Mg3ZnCd2Te6 in #8 by DFT-r2SCAN -> shortest distance between two atoms 2.664 Å
TiNbC2 in #166, B_{C}, 25% B substitution by revTPSS -> density of states within about 0.4 eV of the Fermi level 0.297 states/eV per atom